We ran HSE06 hybrid DFT on hexagonal Laves phase ZrV2 and found that its calculated band-gap energy is 0.00 eV. When ZrV2 (Fd-3m) is measured, the band gap is 0 eV (a metal, no gap).